Simulation summary

Pt5NiGe3 in Amm2 by r2SCAN+rVV10 => density of states within about 0.2 eV of the Fermi energy 0.258 states/eV per atom
Pu2Pd2In in P4/mbm by PBEsol (remark: not the ground state) => density of states within about 0.2 eV of the Fermi energy 3.423 states/eV per atom, degree of spin polarisation around EF 82.62 %, max. atomic spin moment ms 4.843 μ_B
Rh3PtAl4 in P4/mmm, (110) face, 10.4 Å film by rMS-RPBEl => density of states within about 0.2 eV of the Fermi energy 0.380 states/eV per atom
SrNiSi2 in R3m, (11-20) face, 7.8 Å film by HSE06 => density of states within about 0.2 eV of the Fermi energy 0.374 states/eV per atom
Sc2Fe3Al in P63/mmc, (10-10) surface, 4.3 Å film by PBEsol => density of states within about 0.2 eV of the Fermi energy 0.986 states/eV per atom, degree of spin polarisation around EF -30.65 %, max. atomic spin moment ms 2.280 μ_B
CoB in I41/amd by r²SCAN => density of states within about 0.2 eV of the Fermi energy 0.628 states/eV per atom
RuCo4Ni in Amm2, (110) face, 4.3 Å film by PBEsol => density of states within about 0.2 eV of the Fermi energy 1.581 states/eV per atom, degree of spin polarisation around EF -30.50 %, max. atomic spin moment ms 1.906 μ_B
Au2AgZn in P4/mmm, (110) face, 6.3 Å film by BEEF-vdW (remark: doubtful) => density of states within about 0.2 eV of the Fermi energy 0.282 states/eV per atom
Ir3Cu2 in R-3m, (10-11) surface, 9.2 Å film by optB88-vdW => density of states within about 0.2 eV of the Fermi energy 1.150 states/eV per atom
BaSrZn2Sn2 in P-3m1 by PBEsol => density of states within about 0.2 eV of the Fermi energy 0.253 states/eV per atom, VRH shear modulus G 29.46 GPa, aggregate Young's modulus Y (VRH) 71.29 GPa, C11 101.6 GPa, C12 22.46 GPa, C13 25.60 GPa
PtNi2, (010) film, about 11 Å thick by WC => density of states within about 0.2 eV of the Fermi energy 1.492 states/eV per atom, degree of spin polarisation around EF -61.51 %, max. atomic spin moment ms 0.785 μ_B
Ca2Au2Al in C2/c, (100) face, 14.8 Å film by r²SCAN => density of states within about 0.2 eV of the Fermi energy 0.480 states/eV per atom
Nb2PdSi2 in P4/mbm by r2SCAN+SOC => density of states within about 0.2 eV of the Fermi energy 0.535 states/eV per atom
HfSb2 in I4/mcm, (101) face, 4.5 Å film by r²SCAN => density of states within about 0.2 eV of the Fermi energy 0.682 states/eV per atom
YNiGe3 in Cmmm, (100) surface, 6.1 Å film by PBEsol => density of states within about 0.2 eV of the Fermi energy 0.604 states/eV per atom
Rh2CoSe6 in C2/m, (110) face, 14.3 Å film by HSE06 => density of states within about 0.2 eV of the Fermi energy 0.237 states/eV per atom
MgY2Sc in P4mm, (110) face, 9.9 Å film by HSE06 => density of states within about 0.2 eV of the Fermi energy 1.085 states/eV per atom
Ru4PdSi5 in P4/mmm by HSE06 => density of states within about 0.2 eV of the Fermi energy 0.141 states/eV per atom
V2Pd3 in Cmcm, (001) face, 6.5 Å film by PBEsol (remark: doubtful) => density of states within about 0.2 eV of the Fermi energy 1.228 states/eV per atom, degree of spin polarisation around EF 13.68 %, max. atomic spin moment ms 1.071 μ_B
Sr2AgAl in P2_1/m, (010) face, 7.0 Å film by r²SCAN => density of states within about 0.2 eV of the Fermi energy 0.661 states/eV per atom
La4AgZn2Al in R-3m, (10-10) face, 7.6 Å film by HSE06 => density of states within about 0.2 eV of the Fermi energy 0.846 states/eV per atom
La5Ag4Cu in P4/mmm by PBEsol => density of states within about 0.2 eV of the Fermi energy 1.087 states/eV per atom
MgCoGa2, (010) film, about 7 Å thick (on the ordered crystal's own axes), with In for the outermost Ga by PBEsol => density of states within about 0.2 eV of the Fermi energy 0.661 states/eV per atom
LaTaSi3 in P6_3/mmc by r2SCAN+SOC => density of states within about 0.2 eV of the Fermi energy 0.417 states/eV per atom
HfZrBiSb in P-3m1 by BEEF-vdW => density of states within about 0.2 eV of the Fermi energy 0.363 states/eV per atom
FePd2Au in P4/mmm, (110) face, 5.9 Å film by PBEsol => density of states within about 0.2 eV of the Fermi energy 0.735 states/eV per atom, degree of spin polarisation around EF -61.53 %, max. atomic spin moment ms 3.252 μ_B
NiAuSn3 in P2_1/c, (001) face, 8.4 Å film by LDA => density of states within about 0.2 eV of the Fermi energy 0.372 states/eV per atom
CaAuAl in P-62m, (10-10) face, 18.5 Å film by PBEsol => density of states within about 0.2 eV of the Fermi energy 0.518 states/eV per atom
Pt2PdB in Cmcm, (100) face, 8.4 Å film by PBEsol => density of states within about 0.2 eV of the Fermi energy 0.569 states/eV per atom
Fe3AlSi2 in P4/mmm, (110) face, 5.8 Å film by r²SCAN (remark: doubtful) => density of states within about 0.2 eV of the Fermi energy 0.568 states/eV per atom, degree of spin polarisation around EF -56.99 %, max. atomic spin moment ms 2.454 μ_B
Pt3In in P6_3/mmc by OFR2 => density of states within about 0.2 eV of the Fermi energy 0.853 states/eV per atom
Fe3As in P6_3/mmc by LDA => density of states within about 0.2 eV of the Fermi energy 1.167 states/eV per atom, degree of spin polarisation around EF -18.68 %, max. atomic spin moment ms 1.804 μ_B